vanadium cadmium oxide (V$_{4}$CdO$_{10}$) (space group Amm2) by PET-OMat-S (machine-learned potential) -> wavenumber of the lowest-lying optical phonon at the Brillouin zone centre (negative if imaginary) 66.35 cm⁻¹
Sc-Mn-Cu-Sn compound Sc$_{2}$MnCuSn$_{4}$ (space group Amm2) by WC -> net magnetic moment μ 0.26 μB per atom
V3Ag (space group Pm-3m) by DFT (PBEsol) -> electronic density of states near the Fermi level (within about 0.2 eV) 1.652 states/eV per atom, Fermi velocity averaged over the Fermi surface 2.396 10⁵ m/s
HfNbPtS6 (space group P3m1), +2% uniaxial strain along [11-20], other dimensions held by SCAN+rVV10 -> R at 589 nm 35.25 %, n at 589 nm 3.692, extinction coefficient κ (λ = 589 nm) 0.889, n at 193 nm 2.296, extinction coefficient κ (λ = 193 nm) 1.773
MnGe (manganese monogermanide) (space group Pm$\bar{3}$m), with the lattice vectors of MnSi by PET-OMat-S (machine-learned potential) -> G$_{Hill}$ 87.49 GPa, Hill-averaged Young's modulus 237.8 GPa, C$_{11}$ 363.4 GPa, C$_{12}$ 240.2 GPa, C$_{44}$ 110.7 GPa, ν$_{VRH}$ 0.359
Sr$_{2}$Ca$_{4}$SeTe$_{5}$ (space group C2/m), uniaxial [010] strain of -1% by DFT (PBEsol) (remark: doubtful) -> effective mass of electrons 0.34 mₑ
AlB2-type VB2 (space group P6/mmm), -2.4% biaxial strain in the (0001) plane by DFT (r2SCAN) -> relative change in the (0001) interplanar spacing 1.200 %
copper indium oxide (Cu$_{2}$InO$_{4}$) (space group I4$_{1}$/a) by MACE-MPA-0 (machine-learned potential) -> G$_{Hill}$ 51.61 GPa, Hill-averaged Young's modulus 137.4 GPa, C$_{11}$ 216.1 GPa, C$_{12}$ 98.74 GPa, C$_{13}$ 86.35 GPa, C$_{33}$ 250.5 GPa